ordered PbS0.5Se0.5(100) surface [P4/nmm], 13.0 Å thick film by GGA-PBEsol → electron affinity (EA) 3.73 eV
MgCa2O3(001) surface [Immm], 19.5 Å thick film by HSEsol → electron affinity (EA) 0.92 eV
ordered In0.4Al0.6P0.8Sb0.2(010) surface [Cm], 4.1 Å thick film by r²SCAN → electron affinity (EA) 3.54 eV
NbK2RbO4(100) surface [I-42m], 14.8 Å thick film by HSE → electron affinity (EA) 1.81 eV
PdTeO3 [P21/m], 2D form, 1L by GGA-PBEsol → electron affinity (EA) 3.52 eV
ZrS3, sheet by GGA-PBEsol → electron affinity (EA) 4.95 eV
TiSe2(001) surface [Fd-3m], 7.5 Å thick film by HSE → electron affinity (EA) 5.32 eV
ZnCaBaAs2(010) surface [Cmc21], 8.5 Å thick film by GGA-PBEsol → electron affinity (EA) 1.88 eV
LiCN(010) surface [Pnma], 9.1 Å thick film by HSE12 → electron affinity (EA) 1.16 eV
ordered Hf0.6Zr0.4S0.4Se1.6, 2D form by GGA-PBEsol → electron affinity (EA) 5.14 eV
ordered Sr0.8Ca0.2Te(110) surface [I4/mmm], 9.8 Å thick film by HSE → electron affinity (EA) 2.31 eV
WTi2CaO8(100) surface [C2/m], 10.5 Å thick film by HSE → electron affinity (EA) 4.57 eV
SiS2(110) surface [Pna21], 13.9 Å thick film by LDA → electron affinity (EA) 5.26 eV
ZnK4Sb2(10-10) surface [R-3m], 8.6 Å thick film by LDA → electron affinity (EA) 2.18 eV
HgZn2S3 [Fdd2], (010) surface, 5.9 Å film by r²SCAN → electron affinity (EA) 3.88 eV
Al2GaP2Sb(010) surface [Cm], 6.0 Å thick film by HSE → electron affinity (EA) 4.84 eV
ordered BaSe0.5Te0.5(010) surface [Pmmn], 16.9 Å thick film by r²SCAN → electron affinity (EA) 2.35 eV
LaSeO3F(001) surface [P21/m], 6.7 Å thick film by r2SCAN+D3(BJ)-ATM → electron affinity (EA) 1.38 eV
Bi2CaS4, 2D form by LDA → electron affinity (EA) 5.17 eV
RbVBr3 [P63/mmc], (10-10) surface, 6.3 Å film by HSE → electron affinity (EA) 1.25 eV
InIrO4(001) surface [P21/c], 5.2 Å thick film by r2SCAN+SOC → electron affinity (EA) 5.86 eV
Mo5S7SeTe2, I substituting for Te (site 2 of 2) in a sheet, 25% I by r²SCAN (remark: doubtful) → electron affinity (EA) 4.37 eV
GeSb2Te4 [Pbam], 2D form, thickness of 2 layers by TASK → electron affinity (EA) 3.43 eV
ordered AlP0.2As0.2Sb0.6(010) surface [Imm2], 8.4 Å thick film by SOGGA → electron affinity (EA) 4.22 eV
TiSiO4(001) surface [P21/c], 9.5 Å thick film by optPBE-vdW → electron affinity (EA) 4.53 eV
ScCuSnS3 [Cmc21], (110) surface, 10.8 Å film by HSE → electron affinity (EA) 3.38 eV
BiAgBa(11-20) surface [P-6m2], 4.9 Å thick film by r²SCAN → electron affinity (EA) 2.73 eV
ordered Hf0.4Zr0.4Ti0.2Se2 [Cm], 2D form, thickness of 2 layers by r²SCAN → electron affinity (EA) 5.34 eV
MgCdTe2 [Pmc21], (110) surface, 4.0 Å film by r2SCAN+D4 → electron affinity (EA) 3.02 eV
BiF2Cl(001) surface [Cmcm], 3.6 Å thick film by GGA-PBEsol → electron affinity (EA) 5.04 eV
WSSe [Pmma], 2D form, thickness of 2 layers by HSE12s → electron affinity (EA) 3.78 eV
FeGeOSe [Pca21], sheet, 1 layer by HSE (remark: not the ground state) → electron affinity (EA) 3.42 eV